Ag4Cu3 in I4mm was studied in PET-OMat-S (machine-learned potential), where its ΔH_f equals 0.06 eV per atom.
In5Al2N3As4 in R3m was studied in optB86b-vdW (remark: doubtful: it includes the strain energy of another functional's geometry), where its ΔH_f equals -0.04 eV per atom.